CCC(a) → C2(a) + C(a), NbSi2(10-12), Si termination
functional: harmonic transition-state theory on rev-vdW-DF2
remark: this method missed its lab check on barriers; the saddle has no imaginary mode on a rigid slab; the barrier may be too low, as DFT didn't follow the whole path
log10 of the site-normalized backward rate constant in s⁻¹ at unit coverages, 300 °C: 1.9

the reaction RuO2* → RuO* + O* on Ru/Si-terminated CsCl-type RuSi(110)
functional: harmonic transition-state theory on optB88-vdW//rev-vdW-DF2
remark: the same calculation in rev-vdW-DF2 missed its lab check on barriers; the barrier may be too low, as DFT didn't follow the whole path; the barrier may be far too high, as the path may not begin at the reactant's lowest pose
log10 of the site-normalized backward rate constant in s⁻¹ at unit coverages, 300 °C: 5.6
log10 of the reactive sticking probability at 300 °C: 0.0

MoO(NH)* decomposition to Mo(NH)* + O* over Mo/N-terminated β-Mo2N(001)
functional: harmonic transition-state theory on rev-vdW-DF2
remark: this method missed its lab check on barriers; the program warned about an electronic state; the saddle has no imaginary mode on a rigid slab
log10 of the site-normalized backward rate constant in s⁻¹ at unit coverages, 300 °C: 7.8

I–H bond scission in adsorbed HI on Ru(0001) with an I precoverage of 5.9 × 10^14 cm⁻², 1.02 nm² cell
functional: harmonic transition-state theory on RPBE//rev-vdW-DF2
remark: the saddle is mainly another motion than the bond's breaking
log10 of the site-normalized backward rate constant in s⁻¹ at unit coverages, 300 °C: 2.9

Ni(cyclo[C(CHCH3)CHCHCHCH])* → Ni* + cyclo[C(CHCH3)CHCHCHCH]* on Si-terminated NiSi2(111)
functional: harmonic transition-state theory on rev-vdW-DF2
remark: this method missed its lab check on barriers
log10 of the site-normalized backward rate constant in s⁻¹ at unit coverages, 300 °C: 12.5

SiHF3* dissociation to SiF3* and H* on NiSi(010) with mixed Ni/Si termination (indexed with b < a < c)
functional: harmonic transition-state theory on RPBE//rev-vdW-DF2
log10 of the site-normalized backward rate constant in s⁻¹ at unit coverages, 300 °C: 6.9
log10 of the reactive sticking probability at 300 °C: -4.8

the reaction ScCp2Cl* + H* → ScCpCl* + CpH* on Sc/Si-terminated ScSi(010) (axes c < a < b)
functional: harmonic transition-state theory on RPBE//rev-vdW-DF2
remark: the program warned about an electronic state; the saddle is only one stage's, and another may be higher; DFT didn't follow the whole path
log10 of the site-normalized backward rate constant in s⁻¹ at unit coverages, 300 °C: 8.9

the reaction Zn(C2H5)Cl* → Zn(C2H5)* + Cl* on Rh(111)
functional: harmonic transition-state theory on r2SCAN+rVV10//rev-vdW-DF2
remark: the same calculation in rev-vdW-DF2 missed its lab check on barriers; no saddle, as the path falls straight to the products; the slab's lower magnetic state isn't used; a reactant or product has no intact minimum
log10 of the site-normalized backward rate constant in s⁻¹ at unit coverages, 300 °C: 9.8